{"formula": "V_O–2H complex near the interface of a-Al2O3 on a-InGa3Zn2O8", "case": "in the amorphous InGa3Zn2O8, 2.6 Å away from interface 1", "xc": "r²SCAN", "remark": "one site in one model; includes a wider rearrangement of the stack; a lower structure may be missing; the passivant doesn't stay bonded at the defect; an unsure charge correction; its depth differs with its charge; not checked against measurements", "passivation energy with respect to molecular H2 for E_F at midgap of amorphous InGa3Zn2O8 (exothermic < 0) [eV]": -2.55}
{"formula": "V_O–2H complex near the interface of a-HfO2 on a-In3GaZn2O8", "case": "in the amorphous HfO2, 0.0 Å away from interface 2", "xc": "HSE", "remark": "one site in one model; includes a wider rearrangement of the stack; a lower structure may be missing; the passivant doesn't stay bonded at the defect; a nearby site is lower; a lower state of another sort isn't counted; not checked against measurements", "passivation energy with respect to molecular H2 for E_F at midgap of amorphous In3GaZn2O8 (exothermic < 0) [eV]": -2.95}
{"formula": "Sn in place of Ga with additional H near the interface of amorphous SiO2 atop amorphous InGaZnO4 in model 2", "case": "in the amorphous InGaZnO4, 3.9 Å away from interface 1", "xc": "HSE", "remark": "one site in one model; not checked against measurements", "passivation energy with respect to molecular H2 for E_F at midgap of amorphous InGaZnO4 (exothermic < 0) [eV]": -1.81}
{"formula": "an O vacancy with added H near the interface of SiO2 on 4H-SiC(11-20)", "case": "0.6 Å into the amorphous SiO2 from interface 1", "xc": "r²SCAN", "remark": "one site in one model; the passivant doesn't stay bonded at the defect; not checked against measurements", "ΔE_r for passivation at E_F = (E_c + E_v)/2 of 4H-SiC (atoms exchanged with H2 molecules, negative = exothermic) [eV]": 0.16}